First-principles data

r2SCAN meta-GGA gives Ta$_2$O$_2$N (P1) a ΔE$_f$ of -2.23 eV/atom. r²SCAN+D4 gives Te (R$\bar{3}$m) a ΔE$_f$ of 0.07 eV/atom. Experiment gives Te (amorphous) a formation enthalpy of 2.7 kcal/mol (298 K, amorphous precipitate).